DFT results

H loss from SiH₃CH₃* to give SiH₂CH₃* and H* on the Si-terminated (10-12) facet of NbSi₂ already carrying 5.2 I adatoms per nm², 1.53 nm² surface supercell; rev-vdW-DF2 (remark: not checked against measurements; the surface itself rearranges; an adsorbed state may be short-lived; the layer rearranges into a higher form than its reference, and a lower one may exist); reaction energy for separately adsorbed reactants and products -0.50 eV